crystal & space group & system & measured & theory & result \\
\hline
UFeBa$_2$O$_6$ & #225 & - & - & r²SCAN+U & density 7.50 g/cm³; energy above competing phases -40 meV/atom \\
OsTa$_2$B$_2$ & #128 & spin-restricted & - & DFT (PBE) & density 15.86 g/cm³; cohesive energy 8.08 eV/atom; states at Fermi level 0.41 per eV per atom \\
VNb$_4$Rb$_5$O$_{15}$ & #1 & - & - & r²SCAN+rVV10 & density 4.78 g/cm³; energy above competing phases 28 meV/atom; cohesive energy 5.85 eV/atom \\
TaGaO$_4$ & #18 & - & - & r²SCAN+rVV10 & density 8.18 g/cm³; cohesive energy 6.49 eV/atom \\
Mn$_4$CdO$_5$ & #166 & - & - & r²SCAN+U & density 6.02 g/cm³; energy above competing phases 10 meV/atom \\
MoMnNiO$_6$ & #149 & - & - & r²SCAN+U & density 5.49 g/cm³ \\
CoCd$_2$BaO$_5$ & #140 & - & - & r2SCAN meta-GGA & density 6.80 g/cm³; energy above competing phases 194 meV/atom; cohesive energy 4.07 eV/atom \\
HfSc$_2$LiC$_2$ & #194 & - & - & r2SCAN meta-GGA & density 4.76 g/cm³; energy above competing phases 34 meV/atom; cohesive energy 5.82 eV/atom; states at Fermi level 0.39 per eV per atom \\
LuTlS$_2$ & #166 & - & - & r²SCAN+rVV10 & density 7.45 g/cm³; energy above competing phases -46 meV/atom; cohesive energy 4.94 eV/atom \\
Mn$_2$GeRuO$_6$ & #146 & - & - & r²SCAN+U & density 6.07 g/cm³; energy above competing phases 107 meV/atom; states at Fermi level 0.39 per eV per atom \\
CdLaCsTe$_3$ & #63 & - & density 5.404 g/cm³ (orthorhombic, calculated from X-ray cell) & r2SCAN meta-GGA & density 5.17 g/cm³; energy above competing phases -22 meV/atom; cohesive energy 3.47 eV/atom \\
Sn$_7$Cu$_2$Ca$_6$ & #12 & - & - & DFT (PBE) & density 4.89 g/cm³; energy above competing phases -12 meV/atom; cohesive energy 3.26 eV/atom; states at Fermi level 0.34 per eV per atom \\
NiMnGe & #216 & - & - & r2SCAN meta-GGA & density 7.12 g/cm³; cohesive energy 4.17 eV/atom; states at Fermi level 0.491 per eV per atom \\
SrAlSiN3 & Cc & - & SrAlSiN3 (orthorhombic, Cmc21): density 4.145 g/cm³ (calculated from X-ray cell) & DFT (PBE) & density 4.09 g/cm³; energy above competing phases 6 meV/atom; cohesive energy 5.46 eV/atom \\
Pt$_3$Ni$_2$Sr & #191 & - & - & r2SCAN meta-GGA & density 12.93 g/cm³; energy above competing phases 23 meV/atom; cohesive energy 5.20 eV/atom; states at Fermi level 0.59 per eV per atom \\
Ir$_3$LaB$_2$ & #191 & - & - & r2SCAN meta-GGA & density 14.70 g/cm³; cohesive energy 6.99 eV/atom; states at Fermi level 0.31 per eV per atom \\